DFT results

crystal, symmetry, case, functional, remark, surface energy σ [J m⁻²]
Zr2Se(11-20) surface, P63/mmc, 6.9 Å thick film, r2SCAN+SOC, doubtful: it includes the strain energy of another functional's geometry, 1.6
PtNi4, I4/m, "(110) surface, 8.0 Å film", HSE06, doubtful: it includes the strain energy of another functional's geometry, 1.6
Hf5SnSb2(101) surface, I4/mcm, 5.0 Å thick film, HSE06, doubtful: it includes the strain energy of another functional's geometry, 1.2
Pd8AgGa2, C2/m, "(110) surface, 11.4 Å film", PET-OMAD-S (machine-learned potential), -, 1.7
ordered Ga0.2Al0.8N(100) surface, I-4, 13.9 Å thick film, rSCAN, doubtful: it includes the strain energy of another functional's geometry, 4.4
Sc6ZnSe5(010) surface, C2/m, 11.4 Å thick film, HISS, doubtful: it includes the strain energy of another functional's geometry, 0.9
YIr2GaSi(100) surface, P4/nmm, 4.1 Å thick film, HSE06, doubtful: it includes the strain energy of another functional's geometry, 1.7
LaSnO(100) surface, P4/nmm, 8.1 Å thick film, r2SCAN, -, 0.7
Ti3WNi2(110) surface, P4/mmm, 8.7 Å thick film, SOGGA, doubtful: it includes the strain energy of another functional's geometry, 2.4
In3PSb2(010) surface, Cm, 20.1 Å thick film, optPBE-vdW, doubtful: it includes the strain energy of another functional's geometry, 0.5
BeAs2(100) surface, P21/c, 8.4 Å thick film, PBEsol+D3(BJ), doubtful: it includes the strain energy of another functional's geometry, 1.0
Mo2BC(001) surface, Cmcm, 9.1 Å thick film, PBEsol, -, 3.3